Computed values

compound, space group, case, functional, remark, result
an O vacancy in amorphous InGaZnO4 of low density (5.53 g/cm³), -, 168-atom sample no. 3, HSE06 (relaxed in HSE06) + transition-state theory with r2SCAN prefactors, a learned potential made the glass; not checked against measurements; corrected for the glass's own relaxation, lg(D / cm² s⁻¹) at 100 °C for q = +2 -18.8; lg(D / cm² s⁻¹) at 200 °C for q = +2 -15.3; lg(D / cm² s⁻¹) at 300 °C for q = +2 -12.9; lg(D / cm² s⁻¹) at 400 °C for q = +2 -11.3
Ta(110) with Sb on 1/4 of the lattice sites of the first layer, -, -, r2SCAN+rVV10, the added element's arrangement is assumed, d-band center of surface-layer Ta relative to the Fermi level 1.04 eV
MgO (magnesium oxide), "Fm-3m, cubic", "Mg recoil, bonded to 6 O, 184-atom cell at 0 K, kicked about 3° off [110], 43° from pointing at a bonded neighbour, on a line that passes 0.1 Å from the Mg atom 3.0 Å ahead", r2SCAN molecular dynamics, "this method missed its lab check in oxides; the damage is inferred, as a replacement chain ran right across the periodic cell", TDE for any surviving defect 34.2 eV; TDE for Frenkel pair production (PKA or any other atom) 34.2 eV
amorphous In-Ga oxide (In:Ga = 1:1), -, "Ga atom (bonded to 4 O; 2.21 Å from the defect) at interstitial H (charge -1; as H on metal; nearest metals Ga at 1.7 Å, Ga at 2.2 Å, In at 2.3 Å, In at 2.9 Å and Ga at 3.1 Å)", r²SCAN, "not checked against measurements; a learned potential made the glass; usually not the lowest form at this charge; includes a lasting rearrangement of the glass; without the cell's charged background, about 0.2 eV higher per unit of positive charge; with the core hole its sign may differ", "initial-state contribution to the Ga 1s binding energy shift from the average over Ga atoms in the defect-free film -0.13 eV; ΔEB(Ga 1s, initial state) with respect to the same site in the defect-free cell 0.05 eV"
gas-phase reaction PMe2(hmds) → PMe2 + hmds, -, hmds: bis(trimethylsilyl)amido, PBE0-D3(BJ), -, P-N bond distance to the departing ligand in the reactant complex 1.724 Å; sum of Wiberg-Mayer bond orders to the leaving ligand 0.92; reciprocal of the compliance constant of the bond that breaks 344 N/m; net Bader charge on the leaving group in the reactant -0.70 e; ΔE_elec for dissociation into unrelaxed fragments 359 kJ/mol
clean (110) surface of molybdenum, -, "tricarbonyl(cycloheptatriene)molybdenum adsorbed on a full inhibitor layer of ethanol (bound by EtOH → C2H5O* + ½ H2; 5.9 per nm²), 1.54 nm² cell", transition-state theory on optB88-vdW//r2SCAN+rVV10, not checked against measurements; it binds more strongly between the inhibitors; with estimated vibrations, "150 °C rate constant for desorption as the intact molecule, as log10(k/s⁻¹) 10.3; 250 °C rate constant for desorption as the intact molecule, as log10(k/s⁻¹) 11.8; 350 °C rate constant for desorption as the intact molecule, as log10(k/s⁻¹) 12.8"
amorphous TiO2, -, "reaction Ti-O + HF → Ti-F + H-O of one molecule with one Ti-O bond, at one 1.88 Å bond picked for a low transition state, with the attacked Ti bonded to 6 O, and the leaving O to 3 Ti at angles of 94° and 131° to the bond", r2SCAN on r2SCAN+rVV10 geometries, the same calculation in r2SCAN+rVV10 missed its lab check on reaction energies; a learned potential made the glass; other bonds change too; the search is unsure in glasses with a metal; the attacked bond doesn't fully break, "reaction energy ΔE referenced to the isolated molecule and the bare glass, negative if favorable -0.29 eV"
the aqueous cleavage of the Si-N bond of Si(NH2)2F-NHSiH3 (a cluster model of silicon nitride) by HF2⁻, -, "1 further explicit water, etchant at 1 mol/L, associative path", PBE0-D3(BJ)/SMD//B3LYP-D4, "this method missed its lab check; probably overstates the barrier, as another protonated group would leave first; with so few waters the separated reactants lie too high, so the etchant seems too reactive; ωB97M-V's Si-N barriers are far below those from measured etch rates", Gibbs energy of activation at 25 °C taken as the largest increase from the reactants or any preceding minimum 54.2 kJ/mol; log10 of the per-bond transition state theory rate in s⁻¹ at 25 °C in 1 M etchant 3.3
a single Ir adatom on Ir(111) with Co in a quarter of its top layer, -, -, transition-state theory on r2SCAN+rVV10 with PBEsol's prefactor, not checked against measurements; the program warned about an electronic state; the added element's arrangement is assumed, adatom hop rate per path along the easy diffusion direction at 25 °C 3.5e+06 s⁻¹; adatom hop rate per path along the easy diffusion direction at 100 °C 5.2e+07 s⁻¹; adatom hop rate per path along the easy diffusion direction at 250 °C 1.2e+09 s⁻¹; adatom hop rate per path along the easy diffusion direction at 400 °C 6.4e+09 s⁻¹
polar orthorhombic (Pca21) HfO2 with Ca on 3.12% of the cation sites and compensating vacancies on 1.56% of the O sites, -, "(001) film at +2% biaxial strain, one quasi-random Hf31CaO63 cell, uniform polarization reversal with oxygen crossing the cation planes, through Pbcm", LDA, the same calculation in r2SCAN+rVV10 missed its lab check; real films switch at far lower fields, "intrinsic switching field from the maximum slope of the energy path, forward 17.6 MV/cm; theoretical intrinsic coercivity from the steepest slope of the polarization-reversal path, backward 17.6 MV/cm"
clean germanium (001) 2×1 surface under an equibiaxial in-plane strain of −1.5%, -, "reaction Si2H6(g) → SiH3* + SiH3* (dissociative adsorption; the two halves go to the two atoms of one dimer) at whichever two nearby dimer atoms give the lowest path (bare Ge and bare Ge), 2.48 nm² cell", transition-state theory on r2SCAN+rVV10, this method missed its lab check on barriers, "log10 of the gas-surface reaction rate in s⁻¹ per free site at a reactant gas pressure of 1 Torr and 300 °C -1.8; log10 of the gas-surface reaction rate in s⁻¹ per free site at a reactant gas pressure of 1 Torr and 400 °C -1.3; log10 of the gas-surface reaction rate in s⁻¹ per free site at a reactant gas pressure of 1 Torr and 500 °C -0.8; log k (base 10, s⁻¹) referenced to the adsorbed state, T = 300 °C 4.8; log k (base 10, s⁻¹) referenced to the adsorbed state, T = 400 °C 5.9; log k (base 10, s⁻¹) referenced to the adsorbed state, T = 500 °C 6.8"
2H-tungsten diselenide, -, Sn(Se), DD-RSH-CAM, -, acceptor ionization energy (0/−) 0.67 eV; transition level ε(0/−) measured down from the CBM 0.84 eV; transition level ε(−/2−) measured from the VBM 1.09 eV; transition level ε(−/2−) measured down from the CBM 0.42 eV
*CHNH → *CNH + *H on the Hf/N-terminated HfN(100) facet, -, -, optB88-vdW//rev-vdW-DF2, not checked against measurements; the program warned about an electronic state, ΔE_rxn (species adsorbed separately) 0.47 eV
RuAl (ruthenium aluminide), "Pm-3m, cubic", Ge(Ru), optB86b-vdW on r2SCAN geometries, not checked against measurements, "Ge impurity formation energy, referenced to bulk Ge and bulk Ru 0.88 eV"
scission of the Si-N bond of Si(NHSiH3)2(NH2)-NHSiH3 (a Si3N4 model cluster) by OH⁻ in aqueous solution, -, "3 further explicit waters, etchant at 1 mol/L, associative path", LC-ωPBE-D3(BJ)/SMD//B3LYP-D4, this method missed its lab check, "ΔG of the reactant complex vs. separated reactants (25 °C) 33.5 kJ/mol; ΔG‡(TS1) vs. separated reactants (Si–O formation, 25 °C) 59.5 kJ/mol; ΔG(INT1, adduct) at 25 °C relative to separated reactants 34.9 kJ/mol; Gibbs free energy of the second transition state (H transfer) relative to the separated reactants at 25 °C 59.8 kJ/mol; relative Gibbs energy of the adduct INT2 (25 °C, separated reactants as zero) 56.2 kJ/mol; ΔGPC relative to isolated reactants (T = 25 °C) -19.8 kJ/mol"
gas-phase dissociative electron attachment e⁻ + ZrCl2(OMe) → ZrCl(OMe)⁻ + Cl, -, -, r2SCAN-D4//ωB97X-D3(BJ), not checked against measurements, thermochemical threshold at 0 K 4.61 eV